First-principles data

Compound  System  Theory  Remark  Result
N absorbed interstitially just under the (110) surface of Mo  5.3 N/nm² adlayer (3 per cell), weakest-bound atom placed in its most stable position 2.15 to 4.3 Å beneath the surface, all others adsorbed  rev-vdW-DF2  -  magnitude of the largest host-atom displacement from all N in the simulation cell 0.68 Å; total host strain energy E_strain from all N atoms in the cell 2.50 eV
gaseous CH2Ph  name: benzyl radical  PBE0-D3(BJ)//ωB97X-D3(BJ)  not checked against measurements  IE_v 7.29 eV; EA (vertical) 0.71 eV; E(neutral) − E(anion) at the anion's equilibrium geometry 0.84 eV
a-In–Ga–Zn–O with cation ratio In:Ga:Zn = 4:2:3  In atom (neighbours O at 2.14, 2.19, 2.19, 2.19, 2.21 and 2.22 Å; nearest metal Zn at 3.28 Å; 3.43 Å from the defect) at interstitial H (charge 0; as H on metal; nearest metals Zn at 1.8 Å, In at 2.0 Å, Zn at 3.1 Å, In at 3.1 Å and Zn at 3.1 Å)  DFT (r2SCAN)  a learned potential made the glass; the structure isn't a minimum in HSE06; this method's Ga and In couplings were 30 to 70% too small in two measured radicals; the isotropic part lacks core polarization; this form is never the stable one in HSE06  isotropic hyperfine parameter a for In-115 -47.0 MHz; principal ¹¹⁵In hyperfine coupling constant of least magnitude -46.2 MHz; ¹¹⁵In HFCC (intermediate-magnitude principal component) -46.8 MHz; principal hyperfine parameter Aii of ¹¹⁵In (largest in magnitude) -48.0 MHz
Re grain-boundary diffusion in fcc Ir along the Σ5 (210)[001] symmetric tilt boundary  -  DFT (PBEsol)  the same calculation in r2SCAN missed its lab check  diffusion barrier of the Re_IrV_Ir pair along [001] 2.07 eV; diffusion barrier of the Re_IrV_Ir pair along [1-20] 2.23 eV; Em of the Re interstitial/interstitialcy along [001] 1.68 eV; Em of the Re interstitial/interstitialcy along [1-20] 1.93 eV